{"formula": "α-AlF3(11-20)", "case": "reaction Al* + 3 F* + 2 CH4(g) → Al vacancy + AlF(CH3)2(g) + 2 HF(g) at a top Al atom (originally bonded to 5 F), 1.39 nm² cell", "xc": "RPBE//r²SCAN+rVV10", "remark": "r2SCAN+rVV10 missed its lab check on which materials etch", "net reaction energy per atom removed [eV]": 5.78}
{"formula": "bulk crystalline HfF4", "sg": "C2/c", "case": "etch reaction HfF4(s) + H2(g) → HfHF3(g) + HF(g)", "xc": "r²SCAN+rVV10", "net reaction energy per atom removed [eV]": 4.88}